First-principles data

## TbSF (P4/nmm), N on S's site, in the growth that favours it most
r2SCAN with HSE06 band edges results
formation energy with Fermi level at valence band top (charge +2): 1.18 eV

## rutile stannic oxide (P4_2/mnm), Gd_Sn defect, in the growth limit that most favours this defect
r2SCAN with HSE06 band edges results
remark: further charges may be stable
formation energy with Fermi level at valence band top (charge +1): 3.42 eV
formation energy with Fermi level at valence band top (charge 0): 3.25 eV
formation energy with Fermi level at valence band top (charge -1): 4.13 eV

## monoclinic lanthanum monosilicate, O_i defect, in the growth limit that most favours this defect
r2SCAN with HSE06 band edges results
formation energy with Fermi level at valence band top (charge +2): 0.47 eV
formation energy with Fermi level at valence band top (charge +1): 0.78 eV

## BaMgO2 (P4/nmm), La_Ba defect, in the growth limit that most favours this defect
r2SCAN with HSE06 band edges results
remark: further charges may be stable
formation energy with Fermi level at valence band top (charge +1): -3.03 eV
formation energy with Fermi level at valence band top (charge 0): 1.14 eV

## Dy2OS2 (Pnma), Mn_Dy defect, 4c site (0.16, 0.25, 0.76), most favorable growth conditions for this defect
r2SCAN with HSE06 band edges results
formation energy with Fermi level at valence band top (charge +1): -0.04 eV
formation energy with Fermi level at valence band top (charge 0): 0.91 eV

## Bi2OS2 (P4/nmm), O on S's site, site 2c at 0.25 0.25 0.81, in the growth that favours it most
r2SCAN+rVV10 with HSE06 band edges results
formation energy with Fermi level at valence band top (charge 0): 0.70 eV

## ordered Mg0.25Cd0.75O (P-43m), Cl_O defect, in the growth limit that most favours this defect
r2SCAN with HSE06 band edges results
remark: further charges may be stable
formation energy with Fermi level at valence band top (charge 0): 0.06 eV

## BZO (I4/mcm), Ba_i defect, in the growth limit that most favours this defect
r2SCAN with HSE06 band edges results
formation energy with Fermi level at valence band top (charge +2): -0.60 eV

## In6MoO12 (R-3), Nb on Mo's site, in the growth that favours it most
r2SCAN with HSE06 band edges results
formation energy with Fermi level at valence band top (charge -1): 2.61 eV

## ordered Hf0.5Ti0.5O2 (P-1), O_i defect, in the growth limit that most favours this defect
r2SCAN with HSE06 band edges results
formation energy with Fermi level at valence band top (charge +2): 0.91 eV

## Ba2LaTaO6 (C2/m), Cr on Ta's site, in the growth that favours it most
r2SCAN with HSE06 band edges results
formation energy with Fermi level at valence band top (charge +1): 0.15 eV
formation energy with Fermi level at valence band top (charge 0): 1.65 eV

## BaAg2PdF6 (C2/m), Ba_Ag defect, in the growth limit that most favours this defect
r2SCAN with HSE06 band edges results
remark: further charges may be stable
formation energy with Fermi level at valence band top (charge +1): 0.13 eV
formation energy with Fermi level at valence band top (charge 0): 1.86 eV